With DFT (r2SCAN), we obtain for AgCuAl2S4 in I-42m a mean Bader charge (Ag) of 0.41 e, a mean Bader charge (Cu) of 0.54 e, a mean Bader charge (Al) of 2.33 e and a mean Bader charge (S) of -1.40 e. With DFT (r2SCAN), we obtain for Zr4Co3Rh in Pm a mean Bader charge (Zr) of 1.40 e, a mean Bader charge (Co) of -1.30 e and a mean Bader charge (Rh) of -1.70 e. With DFT (r2SCAN), we obtain for AgAuAl in Cmcm a mean Bader charge (Ag) of -0.13 e, a mean Bader charge (Au) of -1.67 e and a mean Bader charge (Al) of 1.81 e. Calculations on CaCrH5 in Pnma with DFT (r2SCAN) yield a mean Bader charge (Ca) of 1.54 e, a mean Bader charge (Cr) of 1.19 e and a mean Bader charge (H) of -0.55 e. With DFT (r2SCAN), we obtain for La₂RhIr in Amm2 a mean Bader charge (La) of 1.35 e, a mean Bader charge (Rh) of -1.20 e and a mean Bader charge (Ir) of -1.50 e. Calculations on RbCdZrF₇ in Cmcm with DFT (r2SCAN) yield a mean Bader charge (Rb) of 0.93 e, a mean Bader charge (Cd) of 1.55 e, a mean Bader charge (Zr) of 2.88 e and a mean Bader charge (F) of -0.77 e. With DFT (r2SCAN), we obtain for YAg(CO₃)₂ in C2/c a mean Bader charge (Ag) of 0.72 e, a mean Bader charge (Y) of 2.36 e, a mean Bader charge (C) of 2.38 e and a mean Bader charge (O) of -1.31 e. Calculations on Cu₂ZrTeSeS in C2/m with DFT (r2SCAN) yield a mean Bader charge (Cu) of 0.32 e, a mean Bader charge (Zr) of 1.89 e, a mean Bader charge (Te) of -0.76 e, a mean Bader charge (Se) of -0.91 e and a mean Bader charge (S) of -0.88 e. With DFT (r2SCAN), we obtain for BaCu(CO₃)F₂ in Pbcm a mean Bader charge (Ba) of 1.74 e, a mean Bader charge (Cu) of 1.28 e, a mean Bader charge (C) of 2.38 e, a mean Bader charge (O) of -1.28 e and a mean Bader charge (F) of -0.78 e. With DFT (r2SCAN), we obtain for Li₃TlZn₄F₁₂ in Im3̄ a mean Bader charge (Li) of 0.93 e, a mean Bader charge (Tl) of 0.88 e, a mean Bader charge (Zn) of 1.51 e and a mean Bader charge (F) of -0.81 e. Calculations on Cr₂Ru₅ in C2/c with DFT (r2SCAN) yield a mean Bader charge (Cr) of 0.78 e and a mean Bader charge (Ru) of -0.31 e. Calculations on CuPdZr₂F₁₁ in C2/m with DFT (r2SCAN) yield a mean Bader charge (Cu) of 1.05 e, a mean Bader charge (Pd) of 1.27 e, a mean Bader charge (Zr) of 2.89 e and a mean Bader charge (F) of -0.74 e. Calculations on PdTaF6 in I4/mmm with DFT (r2SCAN) yield a mean Bader charge (Pd) of 0.88 e, a mean Bader charge (Ta) of 3.28 e and a mean Bader charge (F) of -0.69 e. With DFT (r2SCAN), we obtain for BiVO₄ in C2/c a mean Bader charge (Bi) of 2.10 e, a mean Bader charge (V) of 2.22 e and a mean Bader charge (O) of -1.08 e. With DFT (r2SCAN), we obtain for Hf₄FeGa₃ in Pmm2 a mean Bader charge (Hf) of 1.35 e, a mean Bader charge (Fe) of -1.32 e and a mean Bader charge (Ga) of -1.35 e. Calculations on La4BiSb2As in P2/m with r2SCAN+rVV10 yield a mean Bader charge (La) of 1.61 e, a mean Bader charge (Bi) of -1.52 e, a mean Bader charge (Sb) of -1.60 e and a mean Bader charge (As) of -1.71 e. With DFT (r2SCAN), we obtain for Ca₈Mg₂Cu in C2/m a mean Bader charge (Ca) of 1.09 e, a mean Bader charge (Mg) of -2.73 e and a mean Bader charge (Cu) of -3.25 e. Calculations on Co₃Sn₇ in Im3̄m with DFT (r2SCAN) yield a mean Bader charge (Co) of -0.49 e and a mean Bader charge (Sn) of 0.21 e. With DFT (r2SCAN), we obtain for Cs2AgZn(SCN)5 in Pmn21 a mean Bader charge (Cs) of 0.89 e, a mean Bader charge (Ag) of 0.47 e, a mean Bader charge (Zn) of 1.38 e, a mean Bader charge (C) of 0.53 e, a mean Bader charge (N) of -1.46 e and a mean Bader charge (S) of 0.20 e. With DFT (r2SCAN), we obtain for Ti₂NiB₂ in P4/mbm a mean Bader charge (Ti) of 1.47 e, a mean Bader charge (Ni) of -0.62 e and a mean Bader charge (B) of -1.16 e. With r2SCAN+rVV10, we obtain for Ca₂InSbAs in P2₁/m a mean Bader charge (Ca) of 1.40 e, a mean Bader charge (In) of 0.01 e, a mean Bader charge (Sb) of -1.04 e and a mean Bader charge (As) of -1.78 e. Calculations on SrPd₃Al₂ in Cmcm with DFT (r2SCAN) yield a mean Bader charge (Sr) of 1.43 e, a mean Bader charge (Pd) of -1.59 e and a mean Bader charge (Al) of 1.67 e. Calculations on SrAl₂Si₂ in Pnma with DFT (r2SCAN) yield a mean Bader charge (Sr) of 1.42 e, a mean Bader charge (Al) of 1.76 e and a mean Bader charge (Si) of -2.47 e. With DFT (r2SCAN), we obtain for Ba₃Mg₄Sn₄ in Immm a mean Bader charge (Ba) of 1.17 e, a mean Bader charge (Mg) of 1.37 e and a mean Bader charge (Sn) of -2.25 e.